First-principles data

Within r2SCAN meta-GGA, Er(Ga) in luzonite Ga0.75Al0.25As [P-43m] (ordered alloy) is found to have a Bader charge of the Er atom in charge state 0 of 1.71 e.